Calculated properties

[TM] CdCs3Br5 (space group I4/mcm, tetragonal), Zn substituting for Cd (Zn_Cd), 1 of 4 replaced (remark: doubtful: it includes the strain energy of another functional's geometry): substitution energy = -0.24 eV
[DFT (PBEsol)] A15 IrMo3, Rh substituting for Ir (Rh_Ir), 1 of 8 replaced: substitution energy = 0.35 eV
[DFT (PBEsol)] cubic Laves phase Al2Sc, Cd substituting for Al (Cd_Al), 1 of 16 replaced: substitution energy = 0.61 eV
[mBEEF] Ni2RhNb (space group Pmmn, orthorhombic), Pd substituting for Rh (Pd_Rh), 1 of 8 replaced (remark: doubtful: it includes the strain energy of another functional's geometry): substitution energy = 0.35 eV
[r2SCAN meta-GGA] NiAl3 (space group Pnma), Pb substituting for Al (3-fold site), 1 in 24: substitution energy = 2.17 eV
[r2SCAN meta-GGA] K2LiCrF6 (space group Fm-3m), Ti substituting for Cr, 1 in 4: substitution energy = -1.66 eV
[HSE06 hybrid DFT] delafossite InAgO2 (space group R-3m, rhombohedral), Ta substituting for In (Ta_In), 1 of 7 replaced (remark: doubtful: it includes the strain energy of another functional's geometry): substitution energy = -2.07 eV
[DFT (PBEsol)] CrMoNb6 (space group I4/mmm, tetragonal), Mn substituting for Cr (Mn_Cr), 1 of 4 replaced: substitution energy = -0.42 eV